amorphous In-Ga-Zn-O (In:Ga:Zn = 2:1:1), O atom (bonded to 3 In and 1 Zn; to 3 In without the defect; 3.48 Å from the defect) at interstitial H (charge -1; as a hydroxyl; nearest metals Zn at 2.5 Å, Zn at 2.6 Å, Ga at 2.7 Å, In at 2.8 Å and Ga at 3.0 Å) by LAK on r2SCAN geometries (remark: such values missed their lab check; a learned potential made the glass; the structure isn't a minimum in HSE06; metals trap two of the electrons, and in HSE06 such forms are almost never as stable as charge +1; includes a lasting rearrangement of the glass; the sign means little, as η is near 1) -> ¹⁷O C_Q -3.17 MHz
SiO2 film on (11-20)-oriented 4H-SiC, O atom (bonded to 2 Si at 1.63 to 1.64 Å with an angle of 125°; 2.8 Å from the defect's centre; 0.6 Å into the amorphous SiO2 from the interface) at a C dangling bond (backed by three Si) with added F (charge 0; 0.2 Å into the 4H-SiC from the interface) in a stack by PBEsol ΔSCF on HSE06 geometries (remark: atoms' shifts narrowly missed their lab check; one small model of the interface) -> O 1s core-level shift with respect to the mean binding energy in the interior of a-SiO2 without the defect -0.98 eV, initial-state part of ΔEB(O 1s) w.r.t. the mean EB of interior sites in amorphous SiO2 with the defect absent -0.13 eV, ΔBE(O 1s), final-state component, w.r.t. avg. BE inside defect-free a-SiO2 -0.85 eV
Hf0.5Zr0.5O2 in the tetragonal P42/nmc structure with Al replacing 6.25% of the cations, charge-balanced by vacancies on 1.56% of the O sites, Hf15Zr15Al2O63 SQS supercell, one configuration, matched to the polar phase's (111) plane at -1% biaxial strain, own lowest-energy orientation by r2SCAN (remark: not checked against measurements; the tetragonal cell is distorted, and is tetragonal only on average) -> direction-averaged optical permittivity 4.76
amorphous Al2O3 surface at a coverage of 7.2 OH per nm², surface O atom (bonded to H and 2 Al; donating an H bond to O; 2.5 Å below the adsorbate-free surface's top heavy atom) beside intact adsorbed SiHCl3, areal coverage of 0.90 per square nanometer by r2SCAN+rVV10 (remark: one small patch, and a learned potential made the glass; the surface is metastable, as it has a lower form; at best metastable, as a reacted form is lower; a bond of the surface opens) -> oxygen–hydrogen bond length 1.01 Å, shortest O–Al bond 1.79 Å, maximum O–Al bond length 1.80 Å, hydrogen-bond distance from the donated H to the O acceptor 1.62 Å